Simulation summary

monoclinic Ag8Zn2Ga (112) surface [C2/m] by RPBE (remark: on (112), next to Ag and Zn, at a higher saddle than the lowest, with the bond at 1.84 Å) -> transition-state energy for splitting O2 in RPBE -0.506 eV
Cu3AsSe4 [I-42m], (102) surface by RPBE (remark: on (102), next to As and Se, at a higher saddle than the lowest, with the bond at 1.45 Å) -> transition-state energy for splitting O2 in RPBE 1.072 eV
Pd13B2 [P-1], (103) surface by RPBE (remark: on (103), nearest to B, at a higher saddle than the lowest, with the bond at 1.39 Å) -> transition-state energy for splitting O2 in RPBE -0.01 eV
tetragonal Rh4In3Ga (104) surface [P4/mmm] by RPBE (remark: on (104), next to In and Rh, at a higher saddle than the lowest, with the bond at 1.63 Å) -> transition-state energy for splitting O2 in RPBE -0.70 eV
BaPd2Zn2 [I4/mmm], (103) surface by RPBE (remark: on (103), next to Ba and Pd, at a higher saddle than the lowest, with the bond at 1.46 Å) -> transition-state energy for splitting O2 in RPBE -1.88 eV
orthorhombic Pt2Ge3 (410) surface [Pnma] by RPBE (remark: on (410), nearest to Ge and Pt, at a higher saddle than the lowest, with the bond at 1.36 Å) -> transition-state energy for splitting O2 in RPBE -0.25 eV